Simulation summary

tetragonal Sn2NiCu5 [I4/mmm, tetragonal] was studied in hybrid DFT (HSE06), where its density of states N(E) averaged over approximately EF ± 0.4 eV equals 0.265 states/eV per atom and its maximum zone-centre vibrational frequency of the computational cell equals 221.6 1/cm.

Within hybrid DFT (HSE06), orthorhombic germanium carbide [Ama2, orthorhombic] is found to have a density of states N(E) averaged over approximately EF ± 0.4 eV of 0.166 states/eV per atom and a maximum zone-centre vibrational frequency of the computational cell of 1428 1/cm.

Within DFT (PBEsol), monoclinic Au3CaSr2Si6 [C2/m, monoclinic] is found to have a density of states N(E) averaged over approximately EF ± 0.4 eV of 0.282 states/eV per atom.

Within DFT (r2SCAN), rhombohedral Sn3NiCu5Sb3 [R3, rhombohedral] is found to have a density of states N(E) averaged over approximately EF ± 0.4 eV of 0.383 states/eV per atom, a maximum zone-centre vibrational frequency of the computational cell of 227.2 1/cm and a mixing energy relative to Ni2SnSb and Cu2SnSb in the P-6m2 structure of -0.238 meV per atom.

Within hybrid DFT (HSE06), monoclinic RuFe2Nb9 [C2/m, monoclinic] is found to have a density of states N(E) averaged over approximately EF ± 0.4 eV of 0.469 states/eV per atom.

MnS2 [R-3m] was studied in DFT (LDA), where its density of states N(E) averaged over approximately EF ± 0.4 eV equals 0.524 states/eV per atom, its spin polarization near EF equals -27.99 % and its maximum local spin moment equals 2.726 μ_B. Measurements on MnS2 (Pa-3) find an ordered moment of 5 μB (for Mn, 4.2 K).

Within r2SCAN-L, tetragonal AgIr2Cd3 [P4/mmm, tetragonal] is found to have a density of states N(E) averaged over approximately EF ± 0.4 eV of 0.492 states/eV per atom.

monoclinic Al2Ga4N4SbP [Cm, monoclinic] ((100) plane strained biaxially by -1.5%) was studied in DFT (r2SCAN), where its density of states N(E) averaged over approximately EF ± 0.4 eV equals 0.064 states/eV per atom, its strain-induced change in total energy equals 6.539 meV per atom and its mean in-plane stress σ∥ (positive = tensile) equals -4.940 GPa.

Within DFT (r2SCAN), orthorhombic iron diphosphide [Immm, orthorhombic] (remark: doubtful: it relaxed to a cell whose proportions differ from the given one's by over 8%) is found to have a density of states N(E) averaged over approximately EF ± 0.4 eV of 0.302 states/eV per atom and a maximum zone-centre vibrational frequency of the computational cell of 429.8 1/cm.

orthorhombic W2V3 [Fmmm, orthorhombic] was studied in GAM, where its density of states N(E) averaged over approximately EF ± 0.4 eV equals 1.101 states/eV per atom.

VMoIr6 [Fm-3m] was studied in optB88-vdW, where its density of states N(E) averaged over approximately EF ± 0.4 eV equals 0.781 states/eV per atom.

monoclinic Ti2PSe2 [C2/m, monoclinic] was studied in HSE06+D3(BJ), where its density of states N(E) averaged over approximately EF ± 0.4 eV equals 0.293 states/eV per atom.

Within hybrid DFT (HSE06), orthorhombic Sn3PdBa [Fmm2, orthorhombic] is found to have a density of states N(E) averaged over approximately EF ± 0.4 eV of 0.348 states/eV per atom.

Sr2Rh3Mg [R-3m] was studied in BEEF-vdW (remark: doubtful: the average over energy may be far from the value at the Fermi level itself, and can even change the other way), where its density of states N(E) averaged over approximately EF ± 0.4 eV equals 0.972 states/eV per atom.

tetragonal CdZnCuMgSe4 [I-4, tetragonal] was studied in AM05, where its density of states N(E) averaged over approximately EF ± 0.4 eV equals 0.595 states/eV per atom.

Within AM05, monoclinic AlGa2NAs2 [Cm, monoclinic] is found to have a density of states N(E) averaged over approximately EF ± 0.4 eV of 0.042 states/eV per atom.

orthorhombic PtLa2Ge3 [Pmm2, orthorhombic] was studied in rVV10, where its density of states N(E) averaged over approximately EF ± 0.4 eV equals 0.494 states/eV per atom.

Within HSE12s, orthorhombic Zn2AuLaGe [Fmm2, orthorhombic] is found to have a density of states N(E) averaged over approximately EF ± 0.4 eV of 0.326 states/eV per atom.

Within optB88-vdW, HfSi6C2Ge5 [R3m] is found to have a density of states N(E) averaged over approximately EF ± 0.4 eV of 0.132 states/eV per atom.

Within DFT (LDA), orthorhombic AgPS [Pnma, orthorhombic] (at a pressure of 1.5 GPa) is found to have a density of states N(E) averaged over approximately EF ± 0.4 eV of 0.077 states/eV per atom.

trigonal Al2Mo3Fe [P3m1, trigonal] was studied in DFT (LDA) (remark: not the ground state), where its density of states N(E) averaged over approximately EF ± 0.4 eV equals 0.733 states/eV per atom, its spin polarization near EF equals 15.00 % and its maximum local spin moment equals 1.605 μ_B.

Within DFT (r2SCAN), tetragonal Al2CoMn2Fe [I4/mmm, tetragonal] is found to have a density of states N(E) averaged over approximately EF ± 0.4 eV of 0.667 states/eV per atom, a spin polarization near EF of -44.24 %, a maximum zone-centre vibrational frequency of the computational cell of 365.7 1/cm, a maximum local spin moment of 3.383 μ_B and a mixing energy relative to FeCo3Al2 and FeMn3Al2 in the P4/mmm structure of 65.86 meV per atom.

Within DFT (PBEsol), tetragonal In4AuCuSc6 [I4/mmm, tetragonal] ((001) plane strained biaxially by -3%) is found to have a density of states N(E) averaged over approximately EF ± 0.4 eV of 0.880 states/eV per atom and a mean in-plane stress σ∥ (positive = tensile) of -2.111 GPa.

Pb2NiN2 [Fmmm] was studied in optB88-vdW, where its density of states N(E) averaged over approximately EF ± 0.4 eV equals 0.672 states/eV per atom and its maximum local spin moment equals 0.413 μ_B.

trigonal Bi2Sn3Se6 [P-31m, trigonal] was studied in DFT (r2SCAN), where its density of states N(E) averaged over approximately EF ± 0.4 eV equals 0.109 states/eV per atom and its maximum zone-centre vibrational frequency of the computational cell equals 153.9 1/cm.

monoclinic Ni4Co4RuCu [P2/m, monoclinic] was studied in DFT (r2SCAN), where its density of states N(E) averaged over approximately EF ± 0.4 eV equals 0.992 states/eV per atom, its spin polarization near EF equals -58.58 %, its maximum zone-centre vibrational frequency of the computational cell equals 314.8 1/cm, its maximum local spin moment equals 1.944 μ_B and its mixing energy relative to RuCo2Ni2 and CuCo2Ni2 in the R-3m structure equals 14.12 meV per atom.

monoclinic Ag2Pt3Pd3 [P2/m, monoclinic] was studied in DFT (r2SCAN), where its density of states N(E) averaged over approximately EF ± 0.4 eV equals 1.116 states/eV per atom, its maximum zone-centre vibrational frequency of the computational cell equals 215.1 1/cm and its mixing energy relative to Pt3Ag and Pd3Ag in the R-3m structure equals -18.21 meV per atom.

Within r2SCAN+SOC, monoclinic ordered Hf0.5Zr0.5V5 [C2/m, monoclinic] ((001) plane strained biaxially by -1.6%) is found to have a density of states N(E) averaged over approximately EF ± 0.4 eV of 1.561 states/eV per atom.

Within DFT (r2SCAN), tetragonal V3NbTi4Si4 [I-42m, tetragonal] is found to have a density of states N(E) averaged over approximately EF ± 0.4 eV of 0.561 states/eV per atom.

tetragonal Pd2ZrMg [I4/mmm, tetragonal] was studied in BEEF-vdW, where its density of states N(E) averaged over approximately EF ± 0.4 eV equals 0.711 states/eV per atom.

Within r2SCAN+SOC, tetragonal ZnCs2F5 [P4/mmm, tetragonal] is found to have a density of states N(E) averaged over approximately EF ± 0.4 eV of 0.512 states/eV per atom.

rock-salt hafnium(III) nitride was studied in DFT (LDA), where its density of states N(E) averaged over approximately EF ± 0.4 eV equals 0.286 states/eV per atom.